| compound | space group | system | theory | remark | result |
|---|---|---|---|---|---|
| dissociation step *CH2C(O)O → *CH2 + *CO2 on the (111) facet of Mo | - | - | harmonic transition-state theory on RPBE//rev-vdW-DF2 | - | 200 °C forward rate constant, log10(k/s⁻¹) 0.8; 300 °C forward rate constant, log10(k/s⁻¹) 3.0; 400 °C forward rate constant, log10(k/s⁻¹) 4.6; log10 of the reverse rate constant in s⁻¹ at 300 °C, per site at unit coverages 3.0 |
| amorphous In-Ga-Zn oxide (In:Ga:Zn = 4:2:3) | - | O atom (of a hydroxyl; neighbours In at 2.11 Å (which has 6 O), In at 2.24 Å (6 O); H at 0.983 Å; 0.98 Å from the defect) at interstitial H (charge -1; as a hydroxyl; nearest metals In at 2.4 Å, In at 2.5 Å, Ga at 2.9 Å, Ga at 2.9 Å and In at 3.1 Å) | DFT-r2SCAN | not checked against measurements; a learned potential made the glass; it may ionize in a larger cell; metals trap two of the electrons, and in HSE06 such forms are almost never as stable as charge +1; includes a lasting rearrangement of the glass; without the cell's charged background, about 0.2 eV higher per unit of positive charge; with the core hole its sign may differ | initial-state oxygen 1s core-electron binding energy minus its mean value in the film without defects -0.06 eV; O 1s binding energy shift in the initial-state approximation, relative to the same atom without the defect 0.06 eV |
| amorphous HfO2 with 6.7 OH per nm² | - | ethanethiol adsorbed, 1.19 nm² cell | optB88-vdW//r2SCAN+rVV10 | not checked against measurements; one patch of a glass that a learned potential made | ΔE_ads for the molecularly adsorbed state (negative = stable) -0.98 eV |
| Si0.5Ge0.5(100) (2×1) reconstruction with one Cl on each atom of the dimers | - | etch step Cl2(g) → Cl (held as an anion, near the surface but with no covalent bond to it) + Cl (on the site's own Ge and its neighbour Si), with the surface's Ge-Si (the named bond) parted (the first reaction of Cl2 near the Ge-Si dimer bond of (*Si)2(*SiCl)GeCl), four-coordinate silicon site, initial bond distances 2.04 Å to chlorine and 2.38, 2.39 and 2.46 Å to germanium, 1.22 nm² cell | HSE06-D3(BJ)//r2SCAN+rVV10 with a ωB97M-V cluster correction | r2SCAN+rVV10 missed its lab check on barriers; another bond may react more easily; one random arrangement of the alloy | intrinsic barrier from the adsorbed state 0.90 eV; ETS − E_separated reactants 0.73 eV; reverse reaction barrier 0.50 eV; overall activation barrier (maximum energy increase from any state to a subsequent one) 0.90 eV |
| Rh–Au pair (neutral atoms, isolated) | - | lowest electronic state found, relative to the separated-atom limit | scalar-relativistic LDA | not checked against measurements | pair interaction energy at an interatomic distance of 0.4 Å 7962.8 eV; pair interaction energy at an interatomic distance of 0.45 Å 5530.3 eV; pair interaction energy at an interatomic distance of 0.5 Å 3945.3 eV; pair interaction energy at an interatomic distance of 0.6 Å 2159.9 eV; pair interaction energy at an interatomic distance of 0.7 Å 1241.6 eV; pair interaction energy at an interatomic distance of 0.8 Å 724.1 eV |
| Cu (copper) | Fm-3m | molybdenum replacing copper at the intrinsic stacking fault on the (111) plane | PBEsol on r2SCAN geometries | not checked against measurements | E_seg at the site nearest the fault plane, negative for binding 0.057 eV; minimum segregation energy among sites near the fault, negative if attractive -0.016 eV |
| substitutional Ti on the Ga site at the 180° domain wall lying in the (10-10) plane of wurtzite GaN | - | zigzag-type IDB*, defect charge state +1, defect coverage of one per 99 Å² of wall | r2SCAN+rVV10 | - | d_min(Ti) at the lowest-energy domain-wall site 1.90 Å; Bader charge on Ti at the lowest-energy domain-wall site 2.06 e; smallest Ti bond length, lower-energy domain 1.92 Å; Bader charge of Ti in its preferred domain 2.05 e |
| InGaZnO4 | P2/m | Si on Ga's site, Ga and Zn ordered in rows, charge +1 | DFT-r2SCAN | such values missed their lab check | defect-induced change in the 1s binding energy of one oxygen atom 1.6 Å from the center of the defect (initial-state model, relative to the perfect crystal) 0.48 eV; initial-state contribution to the O 1s XPS binding-energy shift from the pristine crystal, averaged over 3 atoms 1.7 Å from the defect centre 0.71 eV; defect-induced change in the 1s binding energy of one oxygen atom 2.6 Å from the center of the defect (initial-state model, relative to the perfect crystal) -0.13 eV; defect-induced change in the 1s binding energy of one oxygen atom 4.0 Å from the center of the defect (initial-state model, relative to the perfect crystal) 0.50 eV |
| nitrogen substituting for oxygen in amorphous indium zinc oxide with In:Zn = 1:2 | - | O site, originally CN = 4 with r(O–Zn) = 2.02, 2.04 Å and r(O–In) = 2.09, 2.16 Å, EC − EF = 0, w.r.t. ½N2 and ½O2 | DFT-HSE06 | a learned potential made the glass; not checked against measurements, and a related check on crystals missed; one site in one model | E^f (q = +1) 5.20 eV; E^f (q = -1) 4.35 eV |
| aqueous-phase reaction between H2O and SiCl(OH)(OSiH3)2 forming HCl and Si(OH)2(OSiH3)2 | - | undissociated solutes at 1 mol L⁻¹ in pure water, no explicit solvent molecules | LC-ωPBE-D3(BJ)/SMD//B3LYP-D4 | checked against only a few measurements | free-energy change ΔG from reactants to products at 25 °C -10.6 kJ/mol |
| gas-phase ion-pair formation e⁻ + AlH2(iBu) → AlH(iBu)⁺ + H⁻ + e⁻ | - | - | r2SCAN-D4//ωB97X-D3(BJ) | not checked against measurements | thermodynamic energy threshold E_thr at 0 K 8.95 eV |
| H-covered AlN(0001) | - | reaction GaCl3(g) + H* → GaCl2* + HCl(g) (exchange with a surface group; the molecule's Cl atom bonds to the surface group's H atom, and the rest of the molecule stays on the surface) at a surface Al atom, H on three top atoms in four, 1.00 nm² cell | HSE06-D3(BJ)//r2SCAN+rVV10 | not checked against measurements | forward reaction barrier from the adsorbed state 1.61 eV; ETS − E(separated reactants) -0.72 eV |
| pristine (-111) facet of m-ZrO2 | - | N atom (in C2H6N; bonded to 2 C, and to 2 Zr of the surface) of the adsorbed product of the step SiMe3(NMe2) → SiMe3* + NMe2*, at a coverage of 0.75/nm² | HSE06 ΔSCF on r2SCAN+rVV10 geometries | its lab check passed, but had no case like this; the product may have lower forms | N 1s BE (vs. E_vac of the adsorbate-free surface, one-point calibration to experiment) 402.76 eV |
| organosilicate glass (SiCOH) with CH3/Si = 2/3 (Si27C18O45H54 model) | - | reaction Si-CH3 + HBr → Si-Br + CH4 of one molecule with one Si-CH3 bond, a single 1.85 Å bond, picked for its low product energy, between the attacked Si (bound to 3 O, 1 C) and the leaving C (bound to 3 H, 1 Si, angles to the bond 111°, 111°, 111°) | PBE0-D3(BJ) on r2SCAN+rVV10 geometries | not checked against measurements; the glass is a bond-switching model | insertion energy of the intact molecule from the gas phase to a site beside the bond in the empty glass -0.10 eV |
| bixbyite indium oxide | - | (Si_In + H_i) complex, charge +2, C1 symmetry, local vibrational mode: the highest of 7, mainly a stretch of O-H | DFT-r2SCAN | - | mode kinetic energy fraction on the defect H 0.94; fractional contribution to the kinetic energy of the mode from one oxygen atom located 0.98 Å from the defect hydrogen 0.06; displacement angle θ relative to ⟨111⟩ (defect H) 9 ° |
| reaction Ir(MeCp)* + O* → Ir* + cyclo[C(CH3)(O)CHCHCHCH]* on Ir(111) | - | - | rev-vdW-DF2 | this method missed its lab check; the saddle is only one stage's, and another may be higher; a much lower path may exist; DFT didn't follow the whole path | activation energy relative to the separately adsorbed reactants 1.99 eV |